Calculated properties

Within r²SCAN, an O atom (bonded to 1 In, 1 Ga and 2 Zn; 2.98 Å from the defect) at an O vacancy holding one H (charge -1; as H on metal; the missing O was bonded to 1 In and 2 Zn; nearest metals Zn at 1.9 Å, In at 2.2 Å, Zn at 2.4 Å, Ga at 3.0 Å and Zn at 3.5 Å) in amorphous InGaZnO4 (remark: such values missed their lab check; a learned potential made the glass; metals trap two of the electrons, and in HSE06 such forms are almost never as stable as charge +1) is found to have a ¹⁷O quadrupole coupling C_Q (eQV_zz/h) of 3.37 MHz and an asymmetry parameter η of the electric field gradient tensor of 0.34.